DFT results

Compound; Space group; Case; Theory; Remark; Result; measured
VTeSe; P2/m, #10; -; r2SCAN; -; "density of states within about 0.4 eV of the Fermi level 0.566 states/eV per atom; spin polarisation near the Fermi level 70.04 %; largest spin moment on one atom 1.476 μB"; -
Pb5Se3Te2; Immm, #71; under 4 GPa pressure; GFN1-xTB (tight binding); without LO-TO splitting; top optical phonon 191 cm-1; -
InNa2Gd3S6; C2/m, #12; -; r2SCAN; -; lowest optical phonon at the zone centre (negative if imaginary) 65.40 cm⁻¹; -
InTaO4; Cmmm; +1.5% shear strain between [010] and [100]; PET-OMat-S (machine-learned potential); -; "energy relative to the unstrained cell 0.233 meV/atom; shear stress 0.429 GPa"; -
BiNiLa; P6_3/mmc, #194; -; PET-OMat-S (machine-learned potential); -; bulk modulus 71 GPa; -
CsO2Cl; Cmcm; -; AM05; -; calculated smallest direct gap 2.777 eV; -
HgAu2GeTeSSe2; P1, #1; in the Ag2HgGeTeSSe2 lattice; HISS; doubtful: this method may have relaxed the cell to another structure than the given one; calculated smallest direct gap 1.838 eV; -
AlLaH6; Fm-3m, #225; -; PBEsol+SOC; without LO-TO splitting; top optical phonon 1865 cm-1; -
Cu2TlCsBr2Cl2; C2, #5; -; LDA; -; energy of formation -1.0 eV/atom; -
Zn2CuRu; P4/mmm, #123; -; vdW-DF3-opt1; without LO-TO splitting; top optical phonon 266 cm-1; -
Ga2ZnPdLa; I-4m2, #119; -; r2SCAN+D3(BJ)-ATM; -; density of states within about 0.2 eV of the Fermi level 0.600 states/eV per atom; -
HgZrS2; R-3m, #166; -; r2SCAN; -; mean electron mass 0.38 m_e; -
AlGa2Ba2Si; P-4m2, #115; -; HSE06; -; "density of states within about 0.4 eV of the Fermi level 0.285 states/eV per atom; highest zone-centre vibration of the computed cell 264.5 cm⁻¹; energy of mixing from BaGaAl and BaGaSi in the P4/nmm structure 12.59 meV/atom"; -
Cu3ZnGa2; P4/mmm; -; HSE06; -; density of states within about 0.2 eV of the Fermi level 0.187 states/eV per atom; -
YSc3In2N6; P3m1; -; HSEsol; -; calculated smallest direct gap 1.922 eV; -
WNbS4; P2/m, #10; -; RPA@r2SCAN; doubtful: the cell and its end members may not have kept one structure; energy of mixing from NbS2 and WS2 in the P-3m1 structure 3.764 meV/atom; -
AgNi3Co2; P4/mmm, #123; +1.5% equibiaxial strain in (001); LDA; -; net moment 0.9 μB/atom; -
ZnGaHf; Imma, #74; -; r2SCAN; -; volume 16 Å³/atom; -
In3Nb5; Cmmm, #65; -; PET-MAD-S 1.6 (machine-learned potential); -; energy of formation 0.0 eV/atom; -
Al4PAsSb2; I-42m, #121; -; r2SCAN; -; energy of formation -0.4 eV/atom; -
B2 RuV; Pm-3m, #221; under uniaxial strain of +4.5% in the [111] direction, other dimensions fixed; GW (G₀W₀@PBEsol); -; calculated band gap 0.0 eV; unstrained RuV (CsCl type, Pm-3m): band gap = 0 eV (a metal, no gap)
Zn2Cd2SeS3; P1; -; PBEsol; doubtful; "mean electronic relative permittivity 7.239; long-wavelength refractive index (mean over directions) 2.691"; -
InLi2Cl3; Immm, #71; -; PBEsol; -; bulk modulus 29 GPa; -
ZrMgLi2Se4; P2/m, #10; -; WC; -; mean electron mass 0.36 m_e; -
PtNiNb; C2/c, #15; +4.5% biaxial strain parallel to (001), zero out-of-plane strain; r2SCAN; without LO-TO splitting; top optical phonon 242 cm-1; -
Ag3CuTi2; P-6m2, #187; +0.75% equibiaxial strain in (11-20); HSE06; -; "density of states within about 0.2 eV of the Fermi level 0.583 states/eV per atom; energy relative to the unstrained cell 1.206 meV/atom; mean in-plane stress, positive in tension 1.470 GPa"; -
Ge2S3Se; Pm; -; r2SCAN+rVV10; -; volume 21 Å³/atom; -
Al2NbCu; P4/mmm, #123; -; r2SCAN; -; phonon-limited resistivity at 300 K 8 μΩ cm; -
AuAgSe2; C2/m, #12; -; r2SCAN+SOC; -; density of states within about 0.2 eV of the Fermi level 0.120 states/eV per atom; -
InCuPdHf; F-43m, #216; -; HSE03; without LO-TO splitting; top optical phonon 157 cm-1; -
FeMn5; P-62m, #189; +2.25% [11-20]/[1-100] shear strain; PET-OMat-S (machine-learned potential); without LO-TO splitting; top optical phonon 287 cm-1; -
wurtz-stannite Cu2MgSiS4; -; +1.5% biaxial strain parallel to (001), zero out-of-plane strain; r2SCAN; -; static permittivity 8; -